When HfNbPtS6 [#156] is calculated with r²SCAN+D3(BJ), the density of states within about 0.2 eV of the Fermi level is 0.260 states/eV per atom.

We ran rVV10 on C12H4N2Te2 [#2] and found that its volume is 14 Å³ per atom.

We ran r²SCAN-L on Zr3Ru2Pt [#123] ((001) in-plane biaxial strain of +3%) and found that its volume is 18 Å³ per atom.

We ran rev-vdW-DF2 on Ge2PtSe2Te2 [#12] and found that its lattice constant a is 11.54 Å, its lattice constant b is 3.874 Å, its lattice constant c is 8.863 Å, its density is 7.101 g/cm³, its mean distance to the nearest neighbour is 2.553 Å and its β of the conventional cell is 117.2 °.